Simulation summary

* Re_Mo in freestanding 1L MoS$_{2}$ (2H phase, biaxial strain ε = +4%): rev-vdW-DF2 (remark: depends on the cell's size; such values missed their lab check) transition level above valence band (+1/0) 0.45 eV, transition level below conduction band (+1/0) 0.45 eV, transition level relative to the vacuum level (+1/0) -5.49 eV
* wurtzite BeO, oxygen–beryllium divacancy, in its lowest form at each charge: r²SCAN (remark: not checked against measurements) transition level above valence band (0/-1) 4.59 eV, pressure coefficient of the transition level's height above the valence band (0/-1) -14 meV/GPa, pressure coefficient of the transition level's depth below the conduction band (0/-1) 64 meV/GPa
* m-ZrO$_{2}$, interstitial hydrogen atom, net spin 0 μB at charge +1 and 1 μB at charge 0: DD-r²SCAN (remark: one charge is never the lowest (negative U)) transition level above valence band (+1/0) 5.47 eV, transition level below conduction band (+1/0) 0.54 eV
* BN (space group F-43m), Zn on B's site, in its lowest form at each charge: r²SCAN (remark: not checked against measurements) transition level above valence band (0/-1) 0.57 eV, pressure coefficient of the transition level's height above the valence band (0/-1) 3 meV/GPa, pressure coefficient of the transition level's depth below the conduction band (0/-1) 1 meV/GPa
* Ba atom inserted into amorphous Si$_{3}$N$_{4}$, mean over cells' lowest sites: HSE06 on r²SCAN geometries (remark: not checked against measurements; a learned potential made the glass; the guest binds to a flaw of the glass in some cells; a charge between them is left out, as it didn't stay on the guest) transition level above valence band (+2/0) 1.73 eV
* zinc-blende GaAs, interstitial phosphorus atom: G0W0@r²SCAN + r²SCAN relaxation energies (remark: a lower state may be missing; spin-orbit coupling matters here, and is left out; a charge may not be stable; not converged with the cell's size; not checked against measurements) transition level above valence band (+1/0) 1.00 eV, transition level above valence band (0/-1) 1.03 eV
* 4H-SiC (space group P63mc), As on Si's site next to O on C's site, in its lowest form at each charge: DD-r²SCAN (remark: the pair may not be bound; its two charges lie on unlike sites or axes; not checked against measurements) transition level above valence band (+3/+2) 0.11 eV, pressure coefficient of the transition level's height above the valence band (+3/+2) 9 meV/GPa, pressure coefficient of the transition level's depth below the conduction band (+3/+2) -6 meV/GPa
* freestanding 1T-SnS$_{2}$ monolayer with one F adatom: r²SCAN+rVV10 (remark: the same atoms are lower as another defect; one charge is never the lowest in HSE06 (negative U); such values missed their lab check) transition level above valence band (+1/0) 1.00 eV, transition level below conduction band (+1/0) 0.95 eV, transition level relative to the vacuum level (+1/0) -6.11 eV, transition level above valence band (0/-1) 1.10 eV, transition level below conduction band (0/-1) 0.85 eV, transition level relative to the vacuum level (0/-1) -6.01 eV
* monoclinic HfO$_{2}$ (space group P2$_{1}$/c), sulfur replacing oxygen, on the O site with 3 Hf neighbours at a mean 2.08 Å, net spin 0 μB at charge +2 and 1 μB at charge +1: DD-r²SCAN (remark: it has rearranged away from the named sites; one charge is never the lowest (negative U)) transition level above valence band (+2/+1) 2.87 eV, transition level below conduction band (+2/+1) 3.71 eV
* Ge$_{4}$Se$_{3}$S (space group P-1), interstitial chlorine atom, an ordered alloy: HSE06 (remark: a lower state may be missing; this method missed its lab check) transition level above valence band (+1/-1) 0.64 eV, transition level below conduction band (+1/-1) 0.82 eV
* zinc-blende ZnS (space group F-43m), nitrogen replacing sulfur, in its lowest form at each charge: DD-r²SCAN (remark: not checked against measurements) transition level above valence band (0/-1) 0.58 eV, pressure coefficient of the transition level's height above the valence band (0/-1) -69 meV/GPa, pressure coefficient of the transition level's depth below the conduction band (0/-1) 131 meV/GPa
* Dy2O3 (space group Ia-3), Ge on Dy's site, on the 8a site with 6 O neighbours at a mean 2.28 Å: HSE06 (remark: the host's gap may be too narrow; this method missed its lab check; 4f levels left out) transition level above valence band (+1/-1) 3.78 eV, transition level below conduction band (+1/-1) 1.69 eV